- I41/amd YSi2(001) on R-3m NaInS2(10-14): r²SCAN+rVV10 (remark: this method failed a lab check: work of separation) work of separation (WoS) 0.60 J m⁻²